DFT results

Q: What does r2SCAN meta-GGA give for Y$_{4}$AgHg$_{2}$In (#166)?
A: The length of lattice vector a is 5.232 Å, the c is 25.70 Å, the volumetric mass density is 8.008 g/cm³, the avg. NN distance r$_{NN}$ is 3.148 Å, the shortest bond length from Ag to its first coordination sphere is 3.143 Å and the distance from Ag to its farthest first-shell neighbor is 3.186 Å.

Task: estimate the DFT (PBE) result for Sc$_{4}$Mn$_{4}$Si$_{7}$ (#69).
Answer: length of lattice vector a 5.118 Å, unit cell dimension b 18.52 Å and c 18.57 Å

Q: What does DFT (PBE) give for ordered In$_{0.5}$Al$_{0.5}$N (#26) ((001) in-plane biaxial strain of +0.8%)?
A: The length of lattice vector a is 3.348 Å, the unit cell dimension b is 5.863 Å, the c is 5.398 Å, the volumetric mass density is 5.322 g/cm³, the avg. NN distance r$_{NN}$ is 1.980 Å and the shortest bond length from Al to its first coordination sphere is 1.902 Å.

Task: estimate the DFT (PBEsol) result for CuAlAs$_{2}$P$_{2}$ (#5).
Answer: length of lattice vector a 10.20 Å, unit cell dimension b 4.165 Å, c 6.972 Å, volumetric mass density 4.501 g/cm³, avg. NN distance r$_{NN}$ 2.330 Å and cell angle beta (conventional cell) 131.2 degrees